* wurtzite GaN [P63mc], Ca on Ga's site next to interstitial Li, charge +1, spin 1/2, about Cs symmetry, nucleus: Ga with 4 N at 1.92 to 1.96 Å, 1.96 Å from the atom with the most spin, mean of 2 alike: DD-PBE0 on HSE06 geometries quadrupole coupling eQVzz/h of ⁶⁹Ga 23.4 MHz, net spin on the atom (in its Voronoi cell) -0.008 electrons
* β-Ga2O3 [C2/m], Sn on Ga's site next to a vacancy of Ga, charge 0, spin 1, on the Ga site with 4 O at a mean 1.84 Å and the Ga site with 4 O at a mean 1.84 Å, about C2h symmetry, nucleus: Ga with 4 O at 1.83 to 1.88 Å, 3.27 Å from the atom with the most spin, mean of 4 alike: hybrid DFT (HSE06) quadrupole coupling eQVzz/h of ⁶⁹Ga 15.1 MHz, field-gradient asymmetry η 0.48, net spin on the atom (in its Voronoi cell) -0.001 electrons